Calculations on Bi_{Ti} in anti-CdI2-type Ti2O (substituted fraction x = 1/18) with DFT-PBEsol yield a density of states within about 0.4 eV of the Fermi level of 0.514 states/eV per atom. Calculations on Mg3SnSTeSe2 [Cm] with MN15 yield an onset of strong absorption (10 per μm) of 3.742 eV, a reflectance at 589 nm of 22.70 %, a refractive index at 589 nm of 2.820, an extinction coefficient at 589 nm of 0.000, a refractive index at 193 nm of 2.639 and an extinction coefficient at 193 nm of 2.416.